Computed values

IGZO in P2/m, vacancy-W pair (VZn–WIn), Ga and Zn ordered in rows, charge +1, on the In site with 6 O at 2.17 to 2.23 Å, atom: O with 2 Ga at 1.83 to 1.84 Å and 1 Zn at 2.15 Å, 2.1 Å from the defect / HSE06 ΔSCF on r2SCAN geometries (remark: such values missed their lab check) / oxygen 1s core-electron binding energy minus its value at the same site in the defect-free lattice: -0.72 eV / O 1s binding energy minus its site-averaged value in the defect-free lattice: -0.45 eV